1. tetragonal Ti2Ru3Al (space group #123): DFT-PBEsol phonon-induced electrical resistivity parallel to the basal plane at 300 K 9.573 uOhm cm, phonon contribution to the c-axis resistivity at 300 K 10.22 uOhm cm, dimensionless electron–phonon coupling λel-ph 0.269, electron mean free path λ (300 K) 15.01 nm
2. tetragonal CaCd4Zn2 (space group #139): N12 calculated band gap Eg 0.00 eV
3. orthorhombic Sc2AlN3 (space group #71), external pressure of 4 GPa: DFT-PBEsol calculated Eg (direct) 1.498 eV
4. PdNi2 (space group Fmmm): DFT-r2SCAN density of states within about 0.4 eV of the Fermi energy 1.073 states/eV per atom, spin polarization near the Fermi level -70.17 %, highest phonon frequency at q = 0 for the cell used in the calculation 268.2 cm-1, max. atomic spin moment ms 0.854 Bohr magnetons
5. orthorhombic KAuS (space group #63): PET-OMAD-S (machine-learned potential) (remark: without LO-TO splitting) top zone-centre optical mode 327 cm-1
6. wurtzite cadmium selenide (space group #186): DFT (LDA) calculated band gap Eg 0.32 eV; vs expt.: band gap 1.74 eV (α, 298 K)
7. cubic PdTl2Br6 (space group #225): DFT-HSE06 calculated band gap Eg 1.48 eV
8. MgCdTe2 (space group Pmc21): DFT-PBEsol V/N 33.8 Å³ per atom